Relaxed structures from a DFT study of the reaction SiH3N(CH3)2* → N(CH3)2* + SiH3* on Si-terminated Mo3Si(110) precovered with 8.9 Cl per nm²

They can include metastable forms and reference structures, such as a clean host or a free molecule. Learned potentials proposed many of the starting structures, and made any amorphous part.

A slab (Cl12Mo48Si24), relaxed in rev-vdW-DF2 with the first 32 atoms held:
84
Lattice="11.9807 0 0 -3.9936 11.2955 0 0 0 25" pbc="T T F"
Si 5.99 0 6
Si 9.984 1.412 6
Si 1.997 2.824 6
Si 5.99 4.236 6
Si -1.997 5.648 6
Si 1.997 7.06 6
Si 5.99 8.472 6
Si -1.997 9.884 6
Mo 0.499 0.706 6.865
Mo 3.494 0.706 6.865
Mo -0.499 3.53 6.865
Mo 8.486 3.53 6.865
Mo 4.493 6.354 6.865
Mo 7.488 6.354 6.865
Mo 0.499 9.178 6.865
Mo 3.494 9.178 6.865
Mo 7.987 0.706 7.729
Mo 5.99 2.118 7.729
Mo 3.994 3.53 7.729
Mo 1.997 4.942 7.729
Mo 0 6.354 7.729
Mo -1.997 7.766 7.729
Mo 7.987 9.178 7.729
Mo 5.99 10.589 7.729
Mo 1.498 2.118 8.594
Mo 10.483 2.118 8.594
Mo 6.489 4.942 8.594
Mo 9.485 4.942 8.594
Mo 2.496 7.766 8.594
Mo 5.491 7.766 8.594
Mo -1.498 10.589 8.594
Mo 1.498 10.589 8.594
Si 3.999 1.421 9.423
Si 7.994 2.835 9.442
Si -0.037 4.248 9.431
Si 3.977 5.647 9.443
Si 8.011 7.029 9.431
Si -0.015 8.451 9.429
Si 4.001 9.891 9.423
Si -3.988 11.279 9.443
Mo 9.469 0.614 10.302
Mo 6.524 0.754 10.319
Mo 5.409 3.483 10.303
Mo 2.513 3.594 10.318
Mo 1.429 6.293 10.33
Mo -2.529 9.093 10.329
Mo 6.546 9.215 10.318
Mo -1.442 6.434 10.483
Mo 1.998 0.734 11.083
Mo 0.003 2.11 11.149
Mo 9.999 3.481 11.141
Mo 7.936 4.938 11.143
Mo 5.982 6.354 11.149
Mo 4.019 7.777 11.084
Mo 2.01 9.191 11.107
Mo 0.009 10.606 11.107
Mo 7.529 2.169 11.937
Mo 4.364 2.017 12.032
Mo 0.442 4.757 12.034
Mo 8.331 7.652 12.034
Mo 4.443 10.437 12.031
Mo 3.543 5.025 12.053
Mo 7.55 10.666 12.053
Mo -0.241 8.129 12.242
Si 2.075 7.095 12.667
Si -1.989 9.967 12.667
Si 6.03 0.056 12.807
Si 9.984 1.217 12.803
Si 2.021 2.831 12.846
Si 5.806 4.175 12.798
Si 5.988 8.497 12.846
Si -1.784 5.95 12.915
Cl 8.91 4.127 13.362
Cl 4.675 0.937 14.379
Cl -0.331 5.044 14.41
Cl 2.943 6.209 14.43
Cl 8.861 7.017 14.41
Cl 3.313 10.361 14.378
Cl -3.114 10.493 14.429
Cl -0.089 8.341 14.599
Cl 9.999 1.591 14.875
Cl 1.791 2.551 14.919
Cl 6.157 4.307 14.87
Cl 5.803 8.188 14.919
